When Bi2Pb2S5 [P3m1, no. 156] (P3m1 order with 21% unlike pairs) is calculated with rev-vdW-DF2, the ΔE relative to the P-3m1 ordered structure (29% unlike pairs) is 64.44 meV atom⁻¹.